Computed values

formula; system; theory; remark; uniform polarization reversal barrier [meV per 10-atom cell]
monolayer CuBiP2Se6 in the CuInP2S6 structure; coherent reversal path at constant lattice; DFT (LDA); not checked against measurements; 36.61